DFT results

Calculations on Cu2InS4V [Ama2, no. 40] with DFT-r2SCAN yield an energy above hull of 113 meV/atom, a cohesive energy of 4.01 eV/atom and a density of 3.89 g/cm³.
With DFT-r2SCAN, we obtain for C3Ga3Mn2Sc4 [C2/c, no. 15] a field gradient Vzz (Mn) of -1.95 ×10²¹ V/m², a field gradient's asymmetry (Mn) of 0.75, a quadrupole coupling size (Mn) of 15.5 MHz and a highest NQR line (Mn) of 4.29 MHz.
With DFT-r2SCAN, we obtain for Li4Np3S8Sc [R-3m, no. 166] a volume of 21 Å³ per atom.
With DFT-r2SCAN, we obtain for KLuS2 [R-3m] a shear modulus of 33.4 GPa, a Young's modulus of 82.0 GPa, a Poisson ratio of 0.23, a density of 4.68 g/cm³, a hydrostatic bulk modulus of 49.7 GPa and a universal anisotropy index of 0.44.
Calculations on AsBrCl6Cu [P1, no. 1] with r2SCAN+U+rVV10 yield a volume of 28 Å³ per atom.
Calculations on hcp Er with DFT-r2SCAN yield a mean Bader charge (Er) of 0.02 e.
With DFT-r2SCAN, we obtain for H2HfS [R3m, no. 160] a volume of 11 Å³ per atom.
Calculations on Ga3MnZr4 [Pmm2, no. 25] with DFT-r2SCAN yield a nearest neighbours (Ga–Ga) of 2.52 Å, a nearest neighbours (Mn–Ga) of 2.55 Å, a nearest neighbours (Zr–Ga) of 2.81 Å and a nearest neighbours (Zr–Mn) of 2.81 Å.